DFT results

Crystal; Space group; System; Method; Remark; Result; experiment
stannite Cu2ZnSiTe4; I-42m; -; r²SCAN+rVV10; -; B0 60 GPa; -
TlRuI3; Pnma; -; r²SCAN+rVV10; -; "mass per unit volume 7.31 g cm⁻³; decomposition energy (negative if stable) 55 meV per atom; E_coh 2.97 eV atom⁻¹"; -
RbBiO₂; C2/c; -; r2SCAN; -; V/N 21.4 Å³ per atom; -
MgAl(BO₃)(CO₃); R3; -; HSE06; -; computed smallest direct band-gap energy Eg,dir 6.59 eV; -
Be₄Te₃S; I4̄2m; carriers: holes; PBEsol, with HSE06's band energies; -; "percentage of hole resistivity due to acoustic phonon scattering (rounded to the nearest 5%) 20 %; hole DOS effective mass from the HSE06 band structure 0.61 m_e"; -
LaNbVB₆; Amm2; -; r2SCAN; the magnetic order is undecided; magnetic moment 0.00 μ_B/atom; -
Pd3AuO4; Cmmm; -; r2SCAN; -; V/N 13.1 Å³ per atom; -
CsRbHfWO₃(BO₃)₂; Pna2₁; -; r2SCAN; -; "ε∞ 3.88; lowest zone-centre optical mode frequency 52 cm⁻¹; frequency of the highest optical mode at the Γ point (LO–TO splitting included) 1481 cm⁻¹"; -
MgSn₃; Pm3̄m; -; r2SCAN; -; "rms Fermi velocity 12.26 10⁵ m/s; a-axis plasma energy ħω_p 7.28 eV; plasma frequency ωp along b 7.28 eV; plasma frequency along the c axis 7.28 eV"; -
NaBiTe₂; Fd3̄m; -; r2SCAN; -; B0 31 GPa; -
Po₅Te₄I; C2/m; -; r²SCAN+rVV10; -; V/N 36.2 Å³ per atom; -
MgGa2As2Te2S2; P-3m1; -; a learned potential, on a structure that the potential relaxed and DFT didn't; -; "volume after relaxation with a machine-learning interatomic potential instead of DFT 25.17 Å³ per atom; energy of formation ΔEf from a machine-learned interatomic potential at the geometry optimized with that potential rather than DFT -0.658 eV atom⁻¹; MLIP energy above competing phases (MLIP-relaxed structure, no DFT relaxation) 49 meV per atom"; -
BaThV₂O₆; P2₁/m; -; r²SCAN+U; -; magnetic moment 0.00 μ_B/atom; -
Zr₃B₄P; P6̄m2; spin-orbit: if heavy; r2SCAN; -; electrical resistivity of a square nanowire 8 nm wide at 300 K (r2SCAN, with any SOC correction) 24.2 μΩ-cm; -
GdNi₂O₅; Pbam; -; r²SCAN+U; -; mass per unit volume 6.92 g cm⁻³; -
Na₃Al₃Te₂O₁₂; Ia3̄d; -; r2SCAN; -; magnetic moment 0.00 μ_B/atom; -
PbHf₃O₈; P4̄m2; -; a calculation of effective masses (r²SCAN on HSE06's structure, without spin-orbit coupling); -; separation ΔE between the top valence band and the next lower band at the hole band edge 0.16 eV; -
Pb₆TeO₆F₆; R3̄; -; r2SCAN; -; "mass per unit volume 8.12 g cm⁻³; decomposition energy (negative if stable) 54 meV per atom; E_coh 4.00 eV atom⁻¹"; -
In5As3P2; C2; -; AMSET (on HSE06's bands); -; "electron drift mobility in the photodiode 5698.5 cm²/Vs; hole mobility in the photodiode 202.8 cm²/Vs"; -
Ca₃(PO₄)₂; R3̄m; -; r2SCAN; -; "G-modulus 49 GPa; modulus of elasticity 129 GPa"; Ca3(PO4)2 (hexagonal, R3c): Young's modulus 100 GPa (ceramic)
Ag₂SiO₃; P2₁2₁2₁; temperature: 300; Boltzmann equation in r²SCAN; -; "orientation-averaged phonon thermal conductivity at 300 K from r²SCAN Boltzmann transport calculations 1.49 W/m·K; lattice thermal conductivity along the least conductive direction at 300 K (BTE, r2SCAN) 1.09 W/m·K; max-to-min anisotropy ratio of the phonon thermal conductivity at 300 K from r²SCAN BTE calculations 1.85; average frequency-normalised phonon broadening at 300 K at the r2SCAN level 4.3 %; relative coherence contribution to the lattice thermal conductivity at 300 K (r2SCAN) 29 %"; -
V₃W; R3̄m; (246̄1)-oriented surface; PBEsol; -; surface energy σ 3.22 J/m^2; -
ZnPt3O7; P63; -; r2SCAN; -; computed bandgap 1.53 eV; -
Li₂O₂; P6̄2m; -; r2SCAN; -; "mass per unit volume 2.37 g cm⁻³; decomposition energy (negative if stable) 14 meV per atom; E_coh 3.72 eV atom⁻¹"; Li2O2 (P63/mmc): density 2.297 g/cm³
VWO4; P21/c; -; r²SCAN+U; -; V/N 10.9 Å³ per atom; -
Mg₃AlO₂; P6₃/mmc; spin-orbit: if heavy; phonons alone in r²SCAN, at 300 K; -; "phonon contribution to the electrical resistivity at 300 K 8.81 μΩ-cm; electronic mean free path ℓ at T = 300 K from r²SCAN, with any spin–orbit coupling correction included 18.2 nm"; -
Li₃GaH; Pm3̄m; spin-orbit: if heavy; r2SCAN; -; electrical resistivity of a square nanowire 8 nm wide at 300 K (r2SCAN, with any SOC correction) 27.0 μΩ-cm; -
ZnBeTe₂; I4̄2d; carriers: holes; PBEsol, with the gap widened to HSE06's; -; "electronic part of the relative permittivity after widening the bandgap to that of HSE06 7.4; ε_static (Eg widened to the HSE06 value) 9.0"; -
PbBi₂MgTi₂O₉; P1; -; HSE06; -; computed bandgap 3.45 eV; -
ScTaB₄; Immm; -; r2SCAN; -; "G-modulus 257 GPa; modulus of elasticity 580 GPa"; -
MgGa6Al5Nb3O24; Cm; (40-3) surface; r2SCAN; may be polar; surface energy σ 1.15 J/m^2; -
Sb₂TeO₈; P2₁/c; temperature: 300; Boltzmann equation in the hybrid HSE06; -; "average lattice thermal conductivity at 300 K from the Boltzmann transport equation (HSE06) 18.81 W/m·K; lowest principal lattice thermal conductivity κ_lat at T = 300 K with the HSE06 hybrid functional 13.5 W/m·K; ratio of κL along the most conductive direction to that along the least conductive at 300 K (Boltzmann transport, HSE06) 1.82; avg. phonon linewidth/frequency (300 K, BTE, HSE06) 1.05 %; off-diagonal share of the lattice thermal conductivity at 300 K in an HSE06 BTE calculation 2.06 %"; -